First-principles data

crystal & space group & case & method & remark & result \\
\hline
MoSTe & #164 & 2D sheet, 1L & SevenNet-0+D3(BJ) (machine-learned potential) & - & cleavage energy 0.6 J/m^2 \\
TaNbWP$_{3}$ & #38 & - & SevenNet-0 (machine-learned potential) & - & elastic Debye temperature θ$_{D}$ 351.3 K \\
In$_{5}$P$_{2}$AsSb$_{2}$ & #160 & - & MACE-MPA-0 (machine-learned potential) & - & ΔE$_{f}$ -0.1 eV atom⁻¹ \\
FeCoSi4 & R-3m & (11-20) surface, 3.8 Å film & DFT (PBEsol) & doubtful & ⟨d$_{NN}$⟩ 2.277 Å; separation of the film's two opposite outermost atomic planes 2.080 Å; shortest interatomic distance 2.272 Å \\